Calculated properties

The reaction O-H* + Ru(EtCp)2 → O-Ru(EtCp)* + EtCpH (Ru(EtCp)2 = bis(ethylcyclopentadienyl)ruthenium) at a full inhibitor layer of (tert-butyl)(dimethylamino)dimethylsilane (bound by SiMe2(tBu)(NMe2) + H* → SiC6H15* + C2H7N; 0.7 per nm²) on methylated amorphous SiO2 (a model of SiOCH), with 2.8 Si-CH3 and 1.4 OH per nm² (1.45 nm² cell, gas at 10 Pa) was studied in transition-state theory on r2SCAN+rVV10 (remark: not checked against measurements; one patch of a glass that a learned potential made; the slab may have a lower form; with estimated vibrations), where its log10(k_des/s⁻¹) of the gaseous product at 250 °C equals 6.1 and its log10 of the fraction of impinging molecules that react at 250 °C equals -23.4.
An In atom (bonded to 5 O; 3.87 Å from the defect) (the higher in coupling of 2 such) at an O vacancy (charge 0; the missing O was bonded to 1 In and 2 Ga; nearest metals Ga at 1.4 Å, In at 1.9 Å, Ga at 2.0 Å, In at 3.5 Å and In at 3.6 Å) in amorphous oxide with a metal composition of In:Ga:Zn = 4:1:1 was studied in r2SCAN (remark: such values missed their lab check, which had only other elements; a learned potential made the glass; the sign means little, as η is near 1), where its ¹¹⁵In C_Q equals 389 MHz and its quadrupolar asymmetry parameter η_Q equals 0.96.
the gas-phase dissociative ionization e⁻ + SiHMe3 → SiHMe2⁺ + CH3 + 2 e⁻ was studied in PBE0-D3(BJ)//ωB97X-D3(BJ) (remark: not checked against measurements), where its thermochemical threshold E_th(0 K) equals 10.51 eV.
Within PBE0-D3(BJ)//ωB97X-D3(BJ), an intermediate (IM) formed from ZrF4 and SiCl2 en route to the insertion product Zr(SiCl2F)F3 in the gas phase (singlet state, old and new bonds both present) (remark: not checked against measurements) is found to have a 298 K enthalpy referenced to the isolated reactants of -87.5 kJ mol⁻¹.